Calculated properties

a regular Si-O bond in the interfacial region of orthorhombic HfO2(100) on amorphous SiO2 (0.6 Å into the amorphous SiO2 from interface 1, total charge 0, reaction: among the atoms of Si-O + H2O, a step that breaks Hf-O, Hf-O and O-H and forms Hf-O and O-H) was studied in HISS (remark: one path at one site in one model; not checked against measurements), where its ΔEIS vs. neutral site + H2O(g) equals -0.97 eV and its energy of the reaction-path end point relative to the neutral site and H2O at infinite separation equals 0.60 eV.
Within DD-RSH-CAM, a substitutional Sc impurity at the Be site in bromellite (beryllia) (remark: this method missed its lab check on levels) is found to have a zero-phonon transition energy for hole capture by the q = 0 defect of 8.25 eV, a reorganisation energy λ for hole capture by a centre of charge 0 of 1.19 eV, an avg. phonon energy (h⁺ capture at q = 0) of 106 meV, a lower limit of the Huang-Rhys parameter for hole capture at q = 0 of 11.2, a classical barrier for nonradiative hole capture in charge state 0 of 10.41 eV and a peak emission energy Eem for hole capture at charge 0 (if radiative) of 7.05 eV.
the reaction Rh(acac)(cod)* → Rh(cyclo[CCH2CH2CHCHCH2CH2CH])(acac)* + H* on Rh(211) precovered with 5.6 Al per nm² (1.78 nm² cell, acac: acetylacetonate, cod: 1,5-cyclooctadiene) was studied in r2SCAN+rVV10//rev-vdW-DF2 (remark: the same calculation in rev-vdW-DF2 missed its lab check on clean surfaces' barriers; the slab's lower magnetic state isn't used), where its transition-state energy relative to the gas-phase reactant equals -3.05 eV.
a lone Au adatom on stepped Ag(111) at the B step (triangular microfacet) was studied in transition-state theory on r2SCAN+rVV10 (remark: this method missed its lab check on barriers; the prefactor is assumed, and may be tenfold off; only a scale, as the barrier is under 3 kT), where its per-path rate constant for interlayer exchange down the step at 250 °C equals 7.1e+10 s⁻¹ and its per-path rate constant for interlayer exchange down the step at 400 °C equals 1.3e+11 s⁻¹.
The reaction P(SiH3)3(g) → P(SiH3)2* + SiH3* (dissociative adsorption) at the two atoms of one dimer (bare Si and bare Si) on silicon (001)-2x1 passivated with chlorine except at the sites involved (2.36 nm² supercell) was studied in HSE06-D3(BJ)//r2SCAN+rVV10 with a ωB97M-V cluster correction (remark: r2SCAN+rVV10 missed its lab check on barriers), where its energy barrier relative to the adsorbed reactants equals 0.47 eV, its energy of the transition state with respect to the infinitely separated reactants equals -1.04 eV, its reverse barrier height equals 1.32 eV and its overall barrier height, max(Ej − Ei) over all states i and later states j equals 0.47 eV.
Within HSE, a substitutional Ag impurity at the Zn site adjacent to a Zn-site vacancy in ZnO (zinc(II) oxide) (μ_tot(q = -1) = 0 μB, μ_tot(q = -2) = 1 μB) (remark: such values missed their lab check) is found to have a ΔE_rel at q = -1, initial geometry q = -2 of 0.60 eV, a Huang–Rhys factor in charge state -1, starting from the geometry of charge state -2 of 18, a ħω_eff, charge state q = -1, along the -1/-2 configuration coordinate of 26 meV, a ΔE_rel at q = -2, initial geometry q = -1 of 0.67 eV, a Huang–Rhys factor in charge state -2, starting from the geometry of charge state -1 of 21 and a ħω_eff, charge state q = -2, along the -1/-2 configuration coordinate of 26 meV.
Within DD-PBE0 on HSE06 geometries, a substitutional Cl impurity at the O site adjacent to a substitutional Ge impurity at the Zr site in baddeleyite (zirconium oxide) (charge 0, spin 1/2, on the O site with 3 Zr at a mean 2.09 Å, about C1 symmetry, nucleus: Zr with 6 O at 2.05 to 2.24 Å and 1 Cl at 2.44 Å, 4.57 Å from the atom with the most spin) (remark: this charge is never the stable one) is found to have a quadrupole interaction constant eQV_zz/h for zirconium-91 of -14.7 MHz and an integrated spin magnetization in the atom's Voronoi volume of 0.024 electrons.
gaseous V(SH)3 (name: tris(sulfanyl)vanadium) was studied in binary-encounter-Bethe (BEB) theory on G0W0 levels//ωB97X-D3(BJ) (remark: not checked against measurements), where its total electron-impact ionization cross section at the peak equals 16.6 Å² and its electron energy at which the ionization cross section peaks equals 65 eV.
Within HSE06 + one-dimensional multiphonon theory, Au on Si's site in 3C-SiC [F-43m] (net spin 2 μB at charge +1 and 3 μB at charge 0) (remark: other routes probably dominate; such values missed their lab check badly, and real capture can be far faster) is found to have an electron-capture cross section of the +1 charge state at room temperature, direct multiphonon process of 4e-23 cm², an electron-capture cross section of the +1 charge state at 150 K, direct multiphonon process of 3.7e-23 cm², an electron-capture cross section of the +1 charge state at 450 K, direct multiphonon process of 9.6e-23 cm², a direct multiphonon rate coefficient for electron capture at room temperature into the defect with initial charge q = +1 of 8.4e-16 cm³/s and an apparent activation energy for thermally activated electron capture, from σn(T) near 300 K, capture at charge +1 of 0.03 eV.
Within r²SCAN, an In atom (bonded to 5 O; 3.31 Å from the defect) at an O vacancy holding two H (charge 0; as two H on metals; the missing O was bonded to 1 In and 2 Zn; nearest metals Zn at 1.9 Å, In at 2.1 Å, Zn at 2.1 Å, Zn at 2.8 Å and Zn at 3.0 Å) in amorphous In-Ga-Zn oxide (In:Ga:Zn = 5:1:6) (remark: not checked against measurements; a learned potential made the glass; includes a lasting rearrangement of the glass; with the core hole its sign may differ) is found to have an initial-state contribution to the In 1s binding energy shift from the average over In atoms in the defect-free film of -0.31 eV and an In 1s binding energy shift in the initial-state approximation, relative to the same atom without the defect of 0.05 eV.
Within optB86b-vdW on r2SCAN geometries, Pd_i migration in WSi2 (tungsten silicide) [I4/mmm] (remark: not checked against measurements; may not be converged with the cell's size) is found to have a transition-state solution energy of Pd, highest saddle, vs. elemental bulk Pd of 7.25 eV.
Within HSE06-D3(BJ)//r2SCAN+rVV10 with a ωB97M-V cluster correction, the reaction N-SiBr3* + NH3 → N-SiBr2(NH2)* + HBr (co-reactant's ligand exchange; following N-H* + SiBr4 → N-SiBr3* + HBr; the grafted Si is bonded to one NH of the surface) on β-Si3N4(0001) surface with 6.0 NH2/nm² and 6.0 NH/nm² (1.50 nm² supercell) (remark: r2SCAN+rVV10 missed its lab check on barriers) is found to have an energy barrier relative to the adsorbed reactants of 0.52 eV, an energy of the transition state with respect to the infinitely separated reactants of 0.15 eV, an Eb,rev from an intermediate state of 0.37 eV and an effective barrier with desorption included (largest climb from any state to a later one along the reaction path) of 0.63 eV.
The band of the Al-N stretch of N bonded to Al and two C (mixed with the motion of the slab's own bonds; symmetric N-C stretch of CH3 bonded to N; one mode per cell) at the reacting site after the step SiMe2(NMe2)2 → SiMe2(NMe2)* + NMe2* on clean (0001) face of α-phase Al2O3 (cell area 1.4 nm²) was studied in r2SCAN+rVV10 (remark: not checked against measurements; other bonds also changed, which the equation doesn't show; the product may have lower forms; less sure, as it couples to atoms that were held), where its IR intensity per cell with the field normal to the surface equals 39 km/mol.
rutile GeO2 (P42/mnm) with W on 4.17% of the Ge sites (1.5×10²¹ cm⁻³) (periodic array of neutral dopants, at the undoped r2SCAN lattice, site symmetry mmm, no spin-orbit coupling) was studied in LAK on r2SCAN geometries (remark: not checked against measurements; another form is close in energy, and other methods may prefer it), where its calculated centroid of the lowest majority-spin W-d-derived gap state relative to E_VBM equals 1.73 eV, its calculated bottom of the lowest majority-spin W d level in the gap (above the valence band edge) equals 1.72 eV, its calculated top of the lowest majority-spin W d-derived in-gap level above the valence band maximum equals 1.74 eV, its filling of the lowest majority-spin W d level in the gap equals 100 % and its share on W of the lowest majority-spin W d level in the gap equals 78 %.
Within HSE, Ru on Ga's site in wurtzite GaN [P63mc] (charge +2, spin 1/2, about Cs symmetry, nucleus: Ga with 4 N at 1.92 to 2.07 Å, 3.19 Å from the atom with the most spin) (remark: the isotropic part lacks core polarization) is found to have a ⁶⁹Ga A-tensor eigenvalue of least magnitude of 27.7 MHz, a ⁶⁹Ga A-tensor eigenvalue of intermediate magnitude of 28.0 MHz and a gallium-69 hyperfine parameter along the principal axis of strongest coupling of 50.4 MHz.
An O atom (bonded to 2 In and 1 Ga at 1.80 to 2.22 Å) in In-Ga-O in the amorphous phase (In:Ga at. ratio 1:2) (sample 7, generated by quenching, no defect introduced) was studied in r2SCAN with semicore states (remark: such values missed their lab check; a learned potential made the glass), where its ¹⁷O QCC (C_Q) equals 4.32 MHz.
Within r2SCAN+rVV10, the reaction O-H* + O-TiCl3* → (O)2TiCl2* + HCl (later ligand exchange; following O-H* + TiCl4 → O-TiCl3* + HCl; the grafted Ti is bonded to one O and one OH of the surface) on a-InGaZnO4 surface with an areal OH density of 6.9 × 10¹⁴ cm⁻² (1.16 nm² supercell) (remark: one patch of a glass that a learned potential made) is found to have a zero-point energy correction to the activation energy of -0.08 eV and a ZPE change from reactants to separated products of -0.15 eV.
Within RPBE//rev-vdW-DF2, the dissociation step *Hf(NH)I4 → *HfI4 + *NH on the (100) facet of HfN terminated by both Hf and N (remark: this method puts whole depositions too far uphill) is found to have a ΔEr (each adsorbed species calculated separately) of 0.88 eV.
Within LAK on r2SCAN geometries, a Ga atom (bonded to 4 O; 2.61 Å from the defect) at an O vacancy (charge +2; the missing O was bonded to 2 In and 1 Ga; nearest metals In at 2.3 Å, Ga at 2.6 Å, In at 2.8 Å, Zn at 3.0 Å and In at 3.8 Å) in a-InGaZnO (In:Ga:Zn = 4:1:1) (remark: such values missed their lab check; a learned potential made the glass) is found to have a ⁷¹Ga quadrupolar coupling constant C_Q of 27.1 MHz.
Within DFT-LDA, cubic zinc-blende GaN with 25% of the cations substituted by Zn and 8.33% by Mo (zero pressure, one Ga32Zn12Mo4N48 SQS) (remark: not checked against measurements; an electronic state is unsure; a structure has almost no gap, so the k-mesh may be too coarse) is found to have an energy relative to the wurtzite phase of -37.8 meV per formula unit.
A surface Al atom (bonded to 3 N, and to Cl of the adsorbate; 1.9 Å below the adsorbate-free surface's top heavy atom) beside reacted SiH2Cl2 (split into ClH2Si (on Al and F) and Cl (on Al)) on F/AlN(0001) at θ = 0.75 F per surface Al (adsorbate coverage of 1.00 per nm²) was studied in r2SCAN ΔSCF on r2SCAN+rVV10 geometries (remark: its lab check passed, but had no case like this; the slab has an unscreened polarization field; the slab's own field lowers the top's lines by roughly 0.55 eV against the substrate's; other products may be lower), where its binding energy offset of the aluminum 2p3/2 photoemission peak from the substrate's own peak equals 0.49 eV and its Al 2p3/2 XPS shift due to initial-state effects, measured from the substrate's own peak equals 0.39 eV.
A substitutional F impurity at the O site adjacent to a substitutional Si impurity at the Ge site in argutite (germanium oxide) (charge +1, atom: O with 1 Si at 1.70 Å and 2 Ge at 1.89 Å, 1.7 Å from the defect) was studied in PBEsol ΔSCF on r2SCAN geometries (remark: such values missed their lab check), where its O 1s binding energy shift with respect to the pristine bulk equals 0.82 eV.
A surface O atom (bonded to 2 Hf, and to Al of the adsorbate; 0.2 Å below the adsorbate-free surface's top heavy atom) beside the adsorbed product of the step O-H* + AlCl3 → O-AlCl2* + HCl on hydroxylated monoclinic HfO2(001) surface (7.6 bridging OH/nm²) (adsorbate coverage of 0.95 per nm²) was studied in r2SCAN on r2SCAN+rVV10 geometries (remark: the product may have lower forms), where its Bader effective charge of oxygen in the ground state equals -1.42 e and its O Bader charge (core-hole state, incl. hole charge) equals -0.84 e.
Within RPBE//r2SCAN+rVV10, the etch reaction FeF3(s) + Hhfac(g) → FeF2(hfac)(g) + HF(g) of FeF3 bulk [R-3c] (remark: only r2SCAN+rVV10 has a lab check's verdict) is found to have a ΔE_rxn per atom removed (overall reaction) of 0.72 eV.